At the DFT-r2SCAN level, wurtzite Si₀.₅Ge₀.₅ (ε_biax = +1.2% in the (0001) plane) shows a strain along the (0001) plane normal of -0.279 %.
At the EAM (force field) level, AgMg (R-3m, No. 166) (-4.5% biaxial (0001) strain at constant perpendicular cell length) (remark: doubtful: it relaxed to a cell whose proportions differ from the given one's by over 8%) shows a strain-induced change in total energy of 47.45 meV/atom and a direction-averaged in-plane stress σ_ip (positive for tension) of -10.16 GPa.